First-principles data

Q: What does DFT (PBEsol) give for platinum atoms randomly occupying titanium lattice sites in TiSi2 (Fddd, #70) (concentration 36% on the titanium sublattice, 11.9 per 100 sites overall) (remark: many defects may have changed form on relaxing; a cell changed shape, which a film might not allow)?
A: The volumetric mass density is 6.15 g cm⁻³ and the volume dilatation referred to a perfect lattice of as many sites (uncertain by no less than 0.5 percentage points) is 2.3 %.

Task: estimate the HISS + transition-state theory with a kT/h prefactor result for a regular Hf-O bond near the interface of HfO2-covered InP(001) (In-terminated) (3.0 Å into the amorphous HfO2 from interface 1, the upper cation-terminated (001) face of InP against HfO2, total charge 0, reaction: Hf-O + H2 → Hf-H + H-O) (remark: one path at one site in one model; the bonds that change differ from those named; may include a change elsewhere in the stack; not checked against measurements).
Answer: common logarithm of the forward rate coefficient in s⁻¹, with zero-point correction, at 125 °C 5.7, common logarithm of the forward rate coefficient in s⁻¹, with zero-point correction, at 400 °C 8.9, common logarithm of the zero-point-corrected back-reaction rate in s⁻¹ at 125 °C 4.7 and common logarithm of the zero-point-corrected back-reaction rate in s⁻¹ at 400 °C 8.3

Task: estimate the HSE06 hybrid DFT result for the B_Si-N_O complex in sinoite (Si2N2O) (charge -1, spin 1/2, about C1 symmetry, nucleus: Si with 1 O at 1.63 Å and 3 N at 1.70 to 1.75 Å, 3.93 Å from the atom with the most spin) (remark: the isotropic part lacks core polarization).
Answer: smallest-magnitude principal value of the ²⁹Si hyperfine tensor -6.55 MHz, intermediate-magnitude principal value of the ²⁹Si hyperfine tensor -6.79 MHz and largest-magnitude principal value of the ²⁹Si hyperfine tensor -9.38 MHz

Task: estimate the r2SCAN+rVV10 result for the reaction I* + H* → HI(g) (recombinative desorption) at neighbouring atoms of two dimers in one row (Si-I and Ge-H) on Si(001) 2x1 (rest of the surface covered with H) (2.36 nm² surface cell) (remark: not checked against measurements).
Answer: energy of the separated products relative to the initial state 2.97 eV

Q: What does r2SCAN meta-GGA give for BAs (F-43m, #216) (under isotropic tensile stress)?
A: The negative pressure −P at an average linear strain of 12% is 23.1 GPa, the negative pressure −P at an average linear strain of 14% is 23.7 GPa, the negative pressure −P at an average linear strain of 16% is 23.8 GPa, the negative pressure −P at an average linear strain of 18% is 23.6 GPa and the negative pressure −P at an average linear strain of 20% is 23.1 GPa.

Q: What does RPBE//r2SCAN+rVV10 give for the etch step SOCl2(g) → Cl (on 2 La) + SOCl (on 1 La and 1 O), with the surface's La-O formed (SOCl2 breaking its S-Cl bond) on adsorbate-free hexagonal La2O3(0001) (1.20 nm² supercell) (remark: not checked against measurements; a barrierless path may exist; the path starts from an adduct; the saddle covers only a later part of the step; the saddle covers only part of the step)?
A: The reverse barrier is 1.31 eV.

Q: What does r2SCAN meta-GGA give for a Zn atom (bonded to 4 O; 3.58 Å from the defect) at an O vacancy (charge +2; the missing O was bonded to 2 In and 2 Zn; nearest metals Zn at 2.1 Å, In at 2.2 Å, In at 2.6 Å, Zn at 2.8 Å and Zn at 3.1 Å) in amorphous multicomponent oxide with In, Ga and Zn cations in a mole ratio of 5:1:6 (remark: not checked against measurements; a learned potential made the glass; without the cell's charged background, about 0.2 eV higher per unit of positive charge; with the core hole its sign may differ)?
A: The Zn 1s binding energy shift without final-state effects, relative to the Zn average in the defect-free film is -0.46 eV and the initial-state Zn 1s core-level binding energy shift relative to the same atom in the defect-free structure is 0.02 eV.

Task: estimate the DFT (PBEsol) result for a single Au adatom on hydroxylated monoclinic HfO2(-111), with 2.3 terminal OH and 2.3 bridging OH per nm² (unreacted with the surface) (remark: the same calculation in r2SCAN+rVV10 missed its lab check).
Answer: −E_ads, relative to the free atom (positive for stable adsorption) 1.02 eV